Simulation summary

reaction Ru(CH2CHCHCH2)(PhEt)* → Ru(cyclo[C(CHCH3)CHCHCHCHCH])(CH2CHCHCH2)* + H* on Ru(0001) precovered with 7.5 H per nm², 1.59 nm² cell, PhEt: ethylbenzene / harmonic transition-state theory on r2SCAN+rVV10//rev-vdW-DF2 (remark: the same calculation in rev-vdW-DF2 missed its lab check on clean surfaces' barriers; a bond is so stretched that an adsorbate may be little more than its pieces; may be too fast, as any rise to the separated fragments isn't counted) / log10(k_f/s⁻¹) at 200 °C: 8.7 / log10(k_f/s⁻¹) at 300 °C: 9.3 / log10(k_f/s⁻¹) at 400 °C: 9.7
bimolecular surface reaction of MoF₆ and Si(CH₃)₃ adsorbates to MoF₅ and SiF(CH₃)₃ adsorbates on the (110) face of molybdenum / harmonic transition-state theory on RPBE//rev-vdW-DF2 (remark: an adsorbed state has a lower form, perhaps behind a barrier; a lower minimum lies just before the saddle; only an estimate, as no saddle converged; further bonds break past the saddle) / lg(k_f/s⁻¹) at 200 °C, site-normalised, unit coverages: 10.5 / lg(k_f/s⁻¹) at 300 °C, site-normalised, unit coverages: 10.7 / lg(k_f/s⁻¹) at 400 °C, site-normalised, unit coverages: 10.9
reaction Ir(Me-amd)(CO)2* → Ir(Me-amd)(CO)* + CO* on Ir(111) precovered with 6.2 CH3 per nm², 1.61 nm² cell, Me-amd: N,N'-dimethylacetamidinate / harmonic transition-state theory on r2SCAN+rVV10//rev-vdW-DF2 (remark: the same calculation in rev-vdW-DF2 missed its lab check on clean surfaces' barriers; may be too fast, as any rise to the separated fragments isn't counted) / log10(k_f/s⁻¹) at 200 °C: 10.1 / log10(k_f/s⁻¹) at 300 °C: 10.7 / log10(k_f/s⁻¹) at 400 °C: 11.2 / decadic logarithm of the reactive sticking coefficient at 300 °C in the absence of blocking by the layer: 0.0
oxygen loss from adsorbed HCOOH (HCOOH* → CHOH* + O*) on the Rh(111) slab carrying 1.9 preadsorbed C5H4Me groups per nm², A = 1.57 nm² / harmonic transition-state theory on r2SCAN+rVV10//rev-vdW-DF2 (remark: the same calculation in rev-vdW-DF2 missed its lab check on clean surfaces' barriers; the slab's lower magnetic state isn't used) / log10(k_f/s⁻¹) at 200 °C: 2.4 / log10(k_f/s⁻¹) at 300 °C: 4.1 / log10(k_f/s⁻¹) at 400 °C: 5.3 / base-10 logarithm of the per-site reverse rate constant in s⁻¹ at 300 °C and unit coverages: 5.0 / decadic logarithm of the reactive sticking coefficient at 300 °C in the absence of blocking by the layer: -5.6